With PBE+rVV10L, we obtain for a (110) film of MnZnS2 (about 7 Å thick ({100} on the underlying cubic axes)) a density of states within about 0.2 eV of the Fermi level of 0.298 states/eV per atom, a spin polarisation near the Fermi level of 9.87 % and a largest spin moment on one atom of 4.083 μB.

With r2SCAN+D3(BJ), we obtain for a 2D sheet of NbPdS6Ta in Cm (1 ML) a density of states within about 0.2 eV of the Fermi level of 0.126 states/eV per atom.

Calculations on a slab cut parallel to the (110) plane of Ca (film thickness ~14 Å) with DFT (PBE) yield a density of states within about 0.2 eV of the Fermi level of 1.376 states/eV per atom.

Calculations on NiSi2 in Fm-3m with DFT (PBE) yield a density of states within about 0.2 eV of the Fermi level of 0.304 states/eV per atom and a mean Fermi velocity of 6.852 10⁵ m/s.

Calculations on Janus PtSSe in P3m1 with rev-vdW-DF2 (remark: doubtful) yield a density of states within about 0.2 eV of the Fermi level of 0.158 states/eV per atom.

With r2SCAN+SOC, we obtain for the (0001) Mg3Sn surface in P6_3/mmc (slab thickness = 12.9 Å) (remark: doubtful) a density of states within about 0.2 eV of the Fermi level of 0.378 states/eV per atom.

With r2SCAN+rVV10, we obtain for the (001) surface of Ta2NbSi6 in C222 (13.2 Å film) a density of states within about 0.2 eV of the Fermi level of 0.634 states/eV per atom.

Calculations on a 2D sheet of Cr2SeTe in P4mm (layer count 3) with DFT (PBE) (remark: doubtful) yield a density of states within about 0.2 eV of the Fermi level of 0.795 states/eV per atom and a spin polarisation near the Fermi level of 42.16 %.

With DFT (PBE), we obtain for the (100) O4TaW surface in Cmmm (slab thickness = 10.5 Å) a density of states within about 0.2 eV of the Fermi level of 0.441 states/eV per atom.

Calculations on a slab cut parallel to the (110) plane of AlNi (thickness ≈ 8 Å, Ti substituted for the outermost Al) with DFT (PBE) yield a density of states within about 0.2 eV of the Fermi level of 0.595 states/eV per atom.

With DFT (PBEsol), we obtain for the (010) GeNiPdSi surface in Pmc2_1 (slab thickness = 12.1 Å) a density of states within about 0.2 eV of the Fermi level of 0.427 states/eV per atom.

With DFT (PBEsol), we obtain for the (110) Al2CoRu surface in Fm-3m (slab thickness = 6.2 Å) a density of states within about 0.2 eV of the Fermi level of 1.078 states/eV per atom.

With DFT (PBE), we obtain for the (110) surface of CoCu2 in Fm-3m (9.8 Å film) a density of states within about 0.2 eV of the Fermi level of 1.185 states/eV per atom, a spin polarisation near the Fermi level of -77.83 % and a largest spin moment on one atom of 1.825 μB.

With DFT (PBE), we obtain for a slab cut parallel to the (100) plane of Ga3Ti (thickness ≈ 8 Å, Ge substituted for the outermost Ga) a density of states within about 0.2 eV of the Fermi level of 0.470 states/eV per atom.

With DFT-LDA, we obtain for the (11-20) surface of BaSi2 in P6/mmm (16.4 Å film) a density of states within about 0.2 eV of the Fermi level of 0.429 states/eV per atom.

Calculations on a slab cut parallel to the (110) plane of In2SeTe (t_film ≈ 9 Å, surface ∥ parent {100}_cubic) with r2SCAN+SOC yield a density of states within about 0.2 eV of the Fermi level of 0.382 states/eV per atom.